- RuAl(110) (clean surface), surface Ru atom (bonded to 6 Al and 4 Ru, and to C and O of the adsorbate; level with the adsorbate-free surface's top heavy atom) beside intact adsorbed hexafluoroacetylacetone (enol), adsorbate coverage of 1.00 per nm²: r²SCAN on r²SCAN+rVV10 geometries ground-state Bader charge of Ru -1.24 e, Ru Bader charge (core-hole state, incl. hole charge) -1.21 e